Simulation summary

With r2SCAN+D3(BJ), we obtain for ThSe2Cl2 [C2/m] a CBM effective mass of 0.45 m_e.